DFT results

When the Ru/o-Hf₀.₅Zr₀.₅O₂/Ru stack in short circuit ((111)-oriented Pca2_1 film, (0001)-oriented metal) (6 cation planes thick, ordered alloy, hcp Ru strained to fit the film, abrupt single-domain model, polarization counted from cubic fluorite, polarized from bottom to top, with one O vacancy just under cation plane 3 from the bottom (by its place in the cubic fluorite), on a site that is fourfold in the bulk, one per 45 Å², neutral cell) is calculated with PBEsol with a finer k-mesh on r2SCAN+rVV10 geometries (remark: not checked against measurements), the uncorrected vacancy formation energy referenced to O₂ at 0 K is 6.07 eV.

When the second transition state in the aqueous oxidation of the Si-H bond of Si(SiH3)3-H (a cluster model of silicon) by H2O2 with F⁻ (3 further explicit waters, etchant at 1 mol/L, its parts already together, multistep oxidation; at this point: H-O forms, Si-H breaks, O-O breaks and H transfer) is calculated with ωB97M-V/SMD//B3LYP-D4, the bond order (Wiberg) of the Si–H linkage to the departing fragment is 0.55, the IAO charge on the central Si atom is 0.38 e and the IAO-derived partial atomic charge on the H being displaced is -0.21 e.

When wurtzite Ga₀.₇₅Sc₀.₂₅N containing 4.17 at.% lutetium relative to total cations (fully relaxed, single Ga₃₄Sc₁₂Lu₂N₄₈ SQS, single domain) is calculated with DFT (r2SCAN) (remark: the same calculation in r2SCAN+rVV10 missed its lab check), the d33 piezoelectric coefficient is 10.0 pm/V, the d31 piezoelectric coefficient is -4.0 pm/V, the d15 piezoelectric coefficient is -3.2 pm/V and the piezoelectric strain coefficient d33,f of a laterally clamped film, along c is 6.27 pm/V.

When gaseous GaHCl2 (name: dichlorohydridogallium) is calculated with ωB97M-V without VV10//ωB97X-D3(BJ) (remark: not checked against measurements), the mean static electronic polarizability ⟨α⟩ is 8.34 Å³.

When S at the Σ7 (111) twist grain boundary in fcc Cu (most stable site, one solute atom per 1.16 nm²) is calculated with DFT (r2SCAN), the closest S-Cu separation at the solute atom is 2.34 angstrom, the atoms-in-molecules (AIM) charge of the S solute atom is -0.76 e and the Voronoi cell volume of the S solute is 11.9 Å³.

When an O atom (of a hydroxyl; neighbours Ga at 1.93 Å (which has 5 O), In at 2.08 Å (6 O); H at 0.979 Å; 0.98 Å from the defect) at interstitial H (charge -1; as a hydroxyl; nearest metals Ga at 2.4 Å, In at 2.7 Å, In at 2.9 Å, Zn at 2.9 Å and In at 3.1 Å) in non-crystalline In–Ga–Zn oxide with [In]:[Ga]:[Zn] = 2:1:1 is calculated with LAK ΔSCF on r2SCAN geometries (remark: a learned potential made the glass; the structure isn't a minimum in HSE06; it may ionize in a larger cell; metals trap two of the electrons, and in HSE06 such forms are almost never as stable as charge +1; includes a lasting rearrangement of the glass; without the cell's charged background, about 0.2 eV higher per unit of positive charge), the O 1s core-level binding energy shift relative to the O average in the defect-free film is 1.33 eV.

We ran r2SCAN+rVV10 on ZnMe2 adsorbed on hydroxylated monoclinic ZrO2(-111), with 4.5 bridging OH per nm² (adsorbed as the whole molecule, 0.75 per square nanometre) (remark: not checked against measurements; a bond of the surface opens) and found that its adsorbate binding energy E_b (more negative = stronger binding) is -1.35 eV.

We ran PBE0-D3(BJ)//ωB97X-D3(BJ) on the post-reactive complex for RhCl(PF₃)₂ + Al(CH₃)₃ → Rh(CH₃)(PF₃)₂ + Al(CH₃)₂Cl (ligand exchange, gas phase) (spin singlet) (remark: not checked against measurements) and found that its relative enthalpy at 298 K (vs. separated reactants) is -185.0 kJ mol⁻¹.

We ran RPBE on C migration by the interstitial mechanism in C54 TiSi2 [Fddd] (path: the lowest for long-range travel along one line) (remark: a rival form or path lies close; not checked against measurements) and found that its lowest principal value of the elastic dipole difference, saddle point minus orientation-averaged ground state (positive = expansive) is -10.8 eV, its ΔP_2 (ΔP_1 ≤ ΔP_2 ≤ ΔP_3), principal values of the saddle-point elastic dipole minus the orientation-averaged ground-state dipole, positive = expansive is 4.6 eV and its largest principal value of the saddle-point elastic dipole tensor relative to the orientationally averaged ground-state dipole tensor (positive for lattice expansion) is 16.3 eV.

When a surface Al atom (bonded to 4 O and F, and to N of the adsorbate; 1.7 Å below the adsorbate-free surface's top heavy atom) beside intact adsorbed aniline on amorphous Al₂O₃ with 7.2 F atoms/nm² (at a coverage of 0.90/nm²) is calculated with PBEsol ΔSCF on r2SCAN+rVV10 geometries (remark: its lab check passed, but had no case like this; one small patch, and a learned potential made the glass; the surface is metastable, as it has a lower form; a bond of the surface opens), the Al 2p3/2 binding energy shift relative to the substrate peak is 0.29 eV.

We ran rev-vdW-DF2 on cyclo[C(CH₃)CH₂CH₂CH₂CH₂]* → cyclo[C(CH₃)CH₂CH₂CH₂CH]* + H* on Rh(111) (remark: not checked against measurements) and found that its reaction energy with each species adsorbed separately is -0.51 eV.

When gaseous Cu(CO)3 (name: tricarbonylcopper) is calculated with ωB97X-D3(BJ), the Cu(center)–C(ligand) distance is 1.863 angstrom and the C–Cu–C valence angle is 120 degrees.